DFT results

compound & space group & case & functional & remark & result \\
\hline
RhP3 & Im-3 & Sb substituting for P, 1 in 24 & r2SCAN & - & DOS near E$_F$ (about ±0.4 eV) 0.117 states/eV per atom \\
CoPt3CuNi3 & C2 & - & MACE-MPA-0 (machine-learned potential) & - & formation energy -0.08 eV/atom \\
RhZn intermetallic & Pm-3m, no. 221 & (110)-oriented surface, 10.5 Å film & PBEsol+DMFT & - & largest screened d-shell local moment in the paramagnetic phase 0.146 μB; maximum short-time (τ = 0) d-shell moment 1.084 μB; quasiparticle mass enhancement 1.236 \\
MnCo$_5$Ni$_4$ intermetallic & Pmmm, no. 47 & - & r2SCAN & doubtful & highest zone-center phonon frequency of the computed cell 281.2 cm⁻¹ \\